DFT results

Compound  Symmetry  System  Theory  Remark  Result
MgMnAu2  Fm-3m  (110) surface, 4.5 Å film  PBEsol+SOC  doubtful: it includes the strain energy of another functional's geometry  surface energy 1.1 J/m²
TaIrSi  Pnma  Sb substituting for Si, 1 in 8  r²SCAN  -  lattice constant a 6.446 Å; lattice constant b 3.820 Å; lattice constant c 7.350 Å; mean distance from the doped site to its 9 nearest neighbours 2.712 Å; change in volume per atom 2.799 %
Y4Au5In(110) surface  P4/mmm, tetragonal  5.0 Å thin film  r²SCAN  -  surface energy 0.9 J/m²
Cd2Hg8S5Se5  P1, triclinic  Te substituting for Se (site 2 of 5), site fraction 1/10  HSE06  -  theoretical widest gap near the Fermi level 0.328 eV; theoretical gap between filled and empty levels 0.328 eV